Computed values

perovskite PbTiO3, (001) film at +2% biaxial strain, space group Amm2, pseudocubic axes a ≤ b
functional: r2SCAN+rVV10
remark: not checked against measurements
mean Ti polar displacement ⟨u_a⟩: 0.222 Å
polar displacement parallel to b averaged over titanium sites: 0.222 Å
mean polar off-centring of titanium along the c axis: 0.000 Å

the reaction CH2CHCHC* → CHCHCHC* + H* on Mo(110)
functional: optB88-vdW//rev-vdW-DF2
remark: not checked against measurements
ΔE_rxn (species adsorbed separately): -0.64 eV

S substituting for Ti at the coincidence interface of C54 TiSi2(001) with Ta-terminated WC-type TaN(0001), 1 solute per 1.38 nm², 7:19 surface-cell coincidence, twist 4.2°, TaN strain -1.2% and -1.8%, axes set so that a < b < c
functional: DFT-r2SCAN
remark: not checked against measurements; an idealized interface, with no sites tried inside the TaN; the host has moments that may be an artifact; the solute relaxes over 1 Å off that site
ΔE_seg for the lowest-energy segregation site, bulk TiSi2 substitutional reference (negative = attractive): -3.06 eV

reaction HCl* + O* → OH* + Cl* on Mo/Si-terminated tetragonal MoSi2(110)
functional: harmonic transition-state theory on rev-vdW-DF2
remark: this method missed its lab check on barriers; the saddle has no imaginary mode on a rigid slab
common logarithm of the rate constant of the forward reaction in s⁻¹ per site, at 200 °C and unit coverages: 10.1
common logarithm of the rate constant of the forward reaction in s⁻¹ per site, at 300 °C and unit coverages: 10.4
common logarithm of the rate constant of the forward reaction in s⁻¹ per site, at 400 °C and unit coverages: 10.6
log10 of the reverse rate constant in s⁻¹ at 300 °C, per site at unit coverages: 5.1

aqueous [Ta(C5H7O2)(OH)4], octahedral, singlet, ligand bound by 2 carbonyl O; ligand, in any protonation state: acetylacetonate
functional: ωB97M-V/SMD//B3LYP-D4 with no outer waters
E(HOMO): -9.179 eV
lowest unoccupied molecular orbital (LUMO) energy (state may be diffuse): 0.212 eV
solvation energy ΔE_solv in implicit solvent: -89.5 kJ/mol
electric dipole moment: 9.71 D

hafnon (hafnium silicate), germanium substitutional on silicon
functional: r2SCAN with HSE06 band edges
remark: such peaks were too low in GaN
peak photon energy emitted if hole capture by the -2 charge state is radiative: 4.08 eV

the aqueous equilibrium C2H7O7P2⁻ ⇌ C2H6O7P2²⁻ + H⁺, ligand, in any protonation state: 1-hydroxyethane-1,1-diphosphonate
functional: r2SCAN-D4/SMD//B3LYP-D4 with 12 explicit outer waters
remark: the method's mean absolute error on like measurements is 2.0 log units
pK_a at 25 °C: 0.1

amorphous indium gallium zinc oxide with an atomic ratio of In:Ga:Zn = 3:1:1, O atom (bonded to 3 In and 1 Zn; 1.73 Å from the defect) at interstitial H (charge -1; as a hydroxyl; nearest metals In at 2.5 Å, In at 2.6 Å, In at 2.7 Å, Zn at 2.8 Å and In at 2.8 Å)
functional: DFT-r2SCAN
remark: not checked against measurements; a learned potential made the glass; metals trap two of the electrons, and in HSE06 such forms are almost never as stable as charge +1; includes a lasting rearrangement of the glass; without the cell's charged background, about 0.2 eV higher per unit of positive charge; with the core hole its sign may differ
initial-state O 1s core-level shift (CLS) from the mean O binding energy in the defect-free film: 0.11 eV
O 1s binding energy shift without final-state effects, relative to the same atom in the absence of the defect: -0.01 eV

tetragonal (P42/nmc) Hf0.25Zr0.75O2 with Ge on 6.25% of the cation sites, stress-free, one quasi-random Zr23Hf7Ge2O64 cell
functional: DFT-HSE06
remark: the same calculation in r2SCAN+rVV10 missed its lab check; the cell is held, and may deform if free
direction-averaged clamped-strain static permittivity: 52.0
lowest principal static dielectric constant at constant strain: 18.9
median principal value of the static relative permittivity tensor, constant strain: 57.1
largest principal static dielectric constant at fixed strain: 79.8

clean W(110) surface versus an a-SiO2 surface with 4.1 OH groups per nm², initial uptake of MoOCl4 after the inhibitor (dimethylamino)trimethylsilane (100 Pa; a full layer wherever it stays), precursor gas at 10 Pa
functional: transition-state theory on optB88-vdW//r2SCAN+rVV10 (no better than guessing on published processes)
remark: r2SCAN+rVV10 missed its lab check on sticking probabilities; first steps on ideal surfaces, not a film's selectivity; one patch of a glass that a learned potential made; the slab has a lower form; this approach missed its lab check on selectivity; uptake on W(110) may be too high
log10 of the uptake rate ratio of W(110) to SiO2 at 250 °C: 17.4

the fcc Cu(001) / Ru-terminated CsCl-type RuAl(001) junction, listed from the bottom up, matched at 13:10 surface cells, strained by up to 1.7%, each crystal's close-packed rows turned from the last one's by 15°
functional: LDA + Landauer transport
remark: the same calculation in r2SCAN missed its lab check on sharp joins of pure metals; an idealized interface; its magnetic state is unsure; a layer is distorted or partly rebuilt; a lower structure may exist
AR: 1.07 fΩ m²
mean electron reflection probability for incidence from the lower Cu: 52.7 %
R̄ (incident from the upper RuAl): 58.2 %
Landauer conductance per unit area: 0.5203 ×10¹⁵ S/m²

gas-phase dissociation Ir(MeCp)(chd) → Ir(MeCp) + chd, chd: 1,3-cyclohexadiene
functional: r2SCAN-D4//ωB97X-D3(BJ)
remark: not checked against measurements
bond cleavage energy at 0 K: 4.84 eV

ZrO2 in the tetragonal P42/nmc structure with Er replacing 6.25% of the cations, charge-balanced by vacancies on 1.56% of the O sites, lattice-matched to the polar phase's (111) plane under -2% biaxial strain, own minimum-energy orientation, cation disorder from a single Zr30Er2O63 SQS
functional: DFT-PBEsol
remark: not checked against measurements; 4f levels left out
calculated bandgap (counting any defect levels): 4.00 eV

B4C (Cm), interstitial Cr, with the pure elements as reservoirs
functional: r2SCAN with HSE06 band edges
remark: a lower state may be missing; not checked against measurements
defect formation enthalpy with the Fermi energy at midgap: 4.83 eV
stable charge state q at midgap E_F: 0.00 e

2H-tungsten diselenide (#194), chromium substitutional on tungsten
functional: r2SCAN+rVV10 with HSE06 band edges
remark: a lower state may be missing; less sure for a partly filled d or f shell; this method missed its lab check
E(0/-1) - E_VBM: 1.03 eV
E_CBM - E(0/-1): 0.47 eV

one Pd atom on substrate-free graphene with a hexagonal six-atom vacancy whose 6 undercoordinated edge atoms are exchanged for O
functional: rev-vdW-DF2 on r2SCAN+rVV10 geometries
remark: not checked against measurements
E_b for penetration through the sheet, from the landing site: 1.10 eV

amorphous indium zinc oxide with an atomic In:Zn ratio of 5:1, In atom (with a share of the trapped electrons; neighbours O at 2.10, 2.19, 2.32, 2.34 and 2.47 Å; nearest metal In at 2.84 Å; 2.22 Å from the defect) at an O vacancy (charge 0; the missing O was bonded to 4 In; nearest metals In at 2.1 Å, In at 2.2 Å, In at 2.6 Å, In at 2.7 Å and Zn at 3.3 Å)
functional: DFT-r2SCAN
remark: a learned potential made the glass; the structure isn't a minimum in HSE06
increase in s-electron count within the atomic sphere relative to the same atom without the defect: 0.09

reaction NiCp2* → Ni(Cp)* + (Cp)* on Ni/Si-terminated NiSi(111) precovered with 1.9 (Cp) per nm², A = 1.54 nm²
functional: harmonic transition-state theory on RPBE//rev-vdW-DF2
remark: any barrier to entering the layer is left out; DFT didn't follow the whole path; may be too fast, as any rise to the separated fragments isn't counted
log10(reaction probability per collision from the gas) at 300 °C, site blocking by the layer ignored: -21.2

CH3CH* → CH2CH* + H* on W(110)
functional: rev-vdW-DF2
remark: not checked against measurements
ΔE_rxn (species adsorbed separately): -0.81 eV

amorphous In-Ga-Zn oxide (In:Ga:Zn = 1:1:4), Zn atom (neighbours O at 1.96, 2.01 and 2.06 Å; H at 1.65 Å; nearest metal Zn at 2.91 Å; 1.65 Å from the defect) at interstitial H (charge -1; as H on metal; nearest metals Zn at 1.6 Å, Zn at 1.9 Å, Zn at 2.6 Å, Zn at 2.8 Å and Zn at 2.9 Å)
functional: LAK on r2SCAN geometries
remark: such values missed their lab check; a learned potential made the glass; usually not the lowest form at this charge; includes a lasting rearrangement of the glass
C_Q(⁶⁷Zn): 17.1 MHz
quadrupolar asymmetry: 0.39

Li2Pd (P6/mmm), r2SCAN structure
functional: HSE06 + Boltzmann transport with a constant mean free path
remark: the same calculation in r2SCAN missed its lab check; the lattice has imaginary phonons at 295 K in one or more functionals; so anisotropic that a polycrystal's value can lie far from the mean
low-field Hall coefficient R_0 for H ∥ a at T = 295 K: -1.62 ×10⁻¹⁰ m³/C
295 K low-field ordinary Hall coefficient (B along c, electrons negative, holes positive): -3.04 ×10⁻¹⁰ m³/C
direction-averaged ordinary low-field Hall coefficient R_H at 295 K (negative for electrons): -2.10 ×10⁻¹⁰ m³/C

Al(iPr-amd)(CH3)2* dissociation on Al/Ni-terminated NiAl(110) (forming Al(CH3)2* + iPr-amd*), iPr-amd: N,N'-diisopropylacetamidinate
functional: rev-vdW-DF2
remark: this method puts whole depositions too far uphill
ΔE_rxn (species adsorbed separately): -0.24 eV

bare α-Al2O3(0001), ordered monolayer of the carboxylic acid C12H24O3 (R-COOH → RCOO* + H*, R = 11-hydroxyundecyl, H* on a surface anion), 2.56 molecules per nm², 1 per cell
functional: r2SCAN+rVV10 on rev-vdW-DF2 geometries
remark: not checked against measurements
energy of reaction per attached molecule starting from the unfunctionalised substrate and the gas (negative if downhill): -3.11 eV

gas-phase DEA reaction COI2 + e⁻ → CI2⁻ + O
functional: PBE0-D3(BJ)//ωB97X-D3(BJ)
remark: not checked against measurements
E_th (thermochemical, 0 K): 5.09 eV